DFT results

Within r2SCAN, CuAuGa2Se4 [I-42m] is found to have a calculated Eg of 0.0 eV.